Calculated properties

r2SCAN run on B3Ru2 (P63/mmc) finished: density = 8.33 g/cc, energy above the convex hull of competing phases = -28 meV/atom, cohesive energy = 6.59 eV atom⁻¹, DOS at the Fermi level = 0.19 per eV per atom; vs lab value: density = 8.32 g/cm³ (hexagonal, theoretical density)
r2SCAN run on CoGa4Mg (Pmma) finished: density = 6.37 g/cc, energy above the convex hull of competing phases = 23 meV/atom, cohesive energy = 3.13 eV atom⁻¹, DOS at the Fermi level = 0.20 per eV per atom